Calculated properties

According to r²SCAN+rVV10, the reaction Si-CH3 + H2 → Si-H + CH4 of one molecule with one Si-CH3 bond in porous OSG (SiCOH) with CH3/Si = 2/3 (Si27C18O45H54 cell) (at one 1.84 Å bond picked as typical, with the attacked Si bonded to 3 O and 1 C, and the leaving C to 3 H and 1 Si at angles of 111°, 111° and 112° to the bond) (remark: the glass is a bond-switching model) has a zero-point correction to the energy of the molecule beside the bond before it reacts (relative to the free gas and the empty glass) of 0.02 eV and a zero-point correction to the reaction energy (from the free gas and the empty glass, with the by-product removed to the gas) of 0.19 eV.
According to r²SCAN+rVV10, the reaction Si-Si + HCl → Si-Cl + H-Si of one molecule with one Si-Si bond in hydrogenated amorphous silicon carbide (SiC:H) with 42% H (modelled as Si40C44H60) (at one 2.4 Å bond picked as typical, with the attacked Si bonded to 1 H, 1 C and 2 Si, and the leaving Si to 3 C and 1 Si at angles of 89°, 111° and 119° to the bond) (remark: the glass is a bond-switching model) has a zero-point correction to the energy of the molecule beside the bond before it reacts (relative to the free gas and the empty glass) of 0.04 eV and a zero-point correction to the reaction energy (from the free gas and the empty glass) of 0.10 eV.
According to r²SCAN+rVV10, the reaction P=O + HF → P(F)-OH of one molecule with one P=O bond in P2O5-SiO2 glass with an atomic ratio Si:P of 8:1 (model composition Si32P4O74) (at one 1.45 Å bond picked for a low transition state, with the attacked P bonded to 4 O, and the double bond's O to 1 P) (remark: the glass is a bond-switching model) has a zero-point correction to the energy of the molecule beside the bond before it reacts (relative to the free gas and the empty glass) of 0.07 eV and a zero-point correction to the reaction energy (from the free gas and the empty glass) of 0.13 eV.
According to r²SCAN+rVV10, the reaction Si-C + HF → Si-F + H-C of one molecule with one Si-C bond in hydrogenated amorphous silicon carbonitride (SiCN:H) with 39% H (modelled as Si36N22C28H54) (at one 1.91 Å bond picked as typical, with the attacked Si bonded to 1 N and 3 C, and the leaving C to 4 Si at angles of 99°, 102° and 108° to the bond) (remark: the glass is a bond-switching model) has a zero-point correction to the energy of the molecule beside the bond before it reacts (relative to the free gas and the empty glass) of 0.06 eV, a zero-point correction to the transition-state energy (relative to the free gas and the empty glass) of -0.05 eV and a zero-point correction to the reaction energy (from the free gas and the empty glass) of 0.11 eV.